Calculated properties

- Gd₂Co₂Si₃Ge₃ (C2): r²SCAN formation energy referenced to the I4mm phases of GdCoSi₃ and GdCoGe₃ 24.34 meV/atom, ν_VRH 0.264, polycrystalline longitudinal elastic wave velocity v_l 5.288 km s⁻¹, isotropic aggregate V_S 2.995 km s⁻¹, θ_D from elastic constants 388.5 K